According to DD-PBE0 on r²SCAN geometries, Cu_i in amorphous Sc₂O₃ (charge: +1, configurational average over supercells) (remark: not checked against measurements; a learned potential made the glass) has a barrier to migrate 10 Å from its lowest site of 1.49 eV. According to r²SCAN+rVV10 on r²SCAN geometries, an extra Li atom in amorphous Si3N4 (charge +1, mean over cells) (remark: not checked against measurements; a learned potential made the glass; the guest binds to a flaw of the glass in some cells) has a barrier to migrate 10 Å from its lowest site of 2.21 eV. At the HSE06 on r²SCAN geometries level, Li_i in amorphous Si₄O₅N₂ (charge: +1, configurational average over supercells) (remark: not checked against measurements; a learned potential made the glass) shows a barrier to migrate 10 Å from its lowest site of 0.68 eV. At the r²SCAN+rVV10 on r²SCAN geometries level, an extra Al atom in amorphous Al3O3N (charge +3, mean over cells) (remark: not checked against measurements; a learned potential made the glass; a lower path may be missing) shows a barrier to migrate 10 Å from its lowest site of 3.04 eV. At the PBEsol on r²SCAN geometries level, K_i in a-Si:H ([H] = 10 at.%) (charge: +1, configurational average over supercells) (remark: not checked against measurements; a learned potential made the glass; charge or spin leaves the guest in some cells; a saddle is unconfirmed; a lower path may be missing) shows a barrier to migrate 10 Å from its lowest site of 2.89 eV. According to r²SCAN+rVV10 on r²SCAN geometries, Ru_i in amorphous Hf₂Si₂O₅N₂ (charge: 0, configurational average over supercells) (remark: not checked against measurements; a learned potential made the glass; an electronic state is unsure) has a barrier to migrate 10 Å from its lowest site of 2.66 eV. At the DFT (r2SCAN) level, an extra Ca atom in organosilicate low-k glass (SiCOH) with one methyl group bonded to each Si (charge: +2, configurational average over supercells) (remark: not checked against measurements; the glass is a bond-switching model; a saddle is unconfirmed) shows a barrier to migrate 10 Å from its lowest site of 1.79 eV. At the DFT (r2SCAN) level, Al_i in amorphous HfO₂ (charge: +1, configurational average over supercells) (remark: not checked against measurements; a learned potential made the glass; charge or spin leaves the guest in some cells; may be too low, as a lower state was found; a lower path may be missing) shows a barrier to migrate 10 Å from its lowest site of 3.76 eV. At the HSE06 on r²SCAN geometries level, Rh_i in amorphous SiO₂ (charge: 0, configurational average over supercells) (remark: not checked against measurements; a learned potential made the glass) shows a barrier to migrate 10 Å from its lowest site of 1.05 eV. At the DD-PBE0 on r²SCAN geometries level, an extra K atom in amorphous GeO2 (charge +1, mean over cells) (remark: not checked against measurements; a learned potential made the glass) shows a barrier to migrate 10 Å from its lowest site of 0.62 eV. According to DFT (r2SCAN), an extra Ga atom in borosilicate glass with four B to 15 Si (charge: +1, configurational average over supercells) (remark: not checked against measurements; the glass is a bond-switching model; a lower path may be missing) has a barrier to migrate 10 Å from its lowest site of 0.64 eV. At the HSE06 on r²SCAN geometries level, an extra Cu atom in amorphous As2Se3 (charge 0, mean over cells) (remark: not checked against measurements; a learned potential made the glass; charge or spin leaves the guest in some cells; the guest binds to a flaw of the glass in some cells) shows a barrier to migrate 10 Å from its lowest site of 0.73 eV. According to HSE06 on r²SCAN geometries, an extra Sb atom in fluorosilicate glass (SiOF) with 7% F (charge: 0, configurational average over supercells) (remark: not checked against measurements; the glass is a bond-switching model) has a barrier to migrate 10 Å from its lowest site of 1.97 eV. According to DFT (r2SCAN), interstitial Li in a-C:H (36 at.% H) (charge: +1, configurational average over supercells) (remark: not checked against measurements; the glass is a bond-switching model) has a barrier to migrate 10 Å from its lowest site of 1.05 eV. At the DD-PBE0 on r²SCAN geometries level, Cu_i in amorphous La₂Hf₂O₇ (charge: +1, configurational average over supercells) (remark: not checked against measurements; a learned potential made the glass) shows a barrier to migrate 10 Å from its lowest site of 1.68 eV. At the DFT (r2SCAN) level, Ru_i in amorphous Nb₂O₅ (charge: +3, configurational average over supercells) (remark: not checked against measurements; a learned potential made the glass) shows a barrier to migrate 10 Å from its lowest site of 2.24 eV. According to DFT (r2SCAN), Sn_i in amorphous SiO₂ (charge: +1, configurational average over supercells) (remark: this method missed its lab check; a learned potential made the glass) has a barrier to migrate 10 Å from its lowest site of 0.81 eV. According to DFT (r2SCAN), Al_i in amorphous Y₂Si₂O₇ (charge: +3, configurational average over supercells) (remark: not checked against measurements; a learned potential made the glass; a lower path may be missing) has a barrier to migrate 10 Å from its lowest site of 4.56 eV. At the DD-PBE0 on r²SCAN geometries level, Sb_i in amorphous SiO₂ (charge: 0, configurational average over supercells) (remark: not checked against measurements; a learned potential made the glass) shows a barrier to migrate 10 Å from its lowest site of 1.73 eV. At the DFT (r2SCAN) level, Cu_i in amorphous Y₂Si₂O₇ (charge: 0, configurational average over supercells) (remark: not checked against measurements; a learned potential made the glass; charge or spin leaves the guest in some cells; a saddle is unconfirmed) shows a barrier to migrate 10 Å from its lowest site of 1.43 eV. At the DFT (r2SCAN) level, Na_i in amorphous GeO₂ (charge: +1, configurational average over supercells) (remark: not checked against measurements; a learned potential made the glass) shows a barrier to migrate 10 Å from its lowest site of 0.45 eV. According to DD-PBE0 on r²SCAN geometries, Cu interstitial in hydrogenated amorphous silicon nitride (a-SiN:H, 20 at.% H) (charge: +1, configurational average over supercells) (remark: not checked against measurements; the glass is a bond-switching model; the guest binds to a flaw of the glass in some cells) has a barrier to migrate 10 Å from its lowest site of 1.36 eV. According to HSE06 on r²SCAN geometries, an extra Rb atom in fluorosilicate glass (SiOF) with 7% F (charge: +1, configurational average over supercells) (remark: not checked against measurements; the glass is a bond-switching model) has a barrier to migrate 10 Å from its lowest site of 1.35 eV. According to DD-PBE0 on r²SCAN geometries, an extra Ru atom in borophosphosilicate glass with three B and two P to 14 Si (charge 0, mean over cells) (remark: not checked against measurements; the glass is a bond-switching model) has a barrier to migrate 10 Å from its lowest site of 1.91 eV.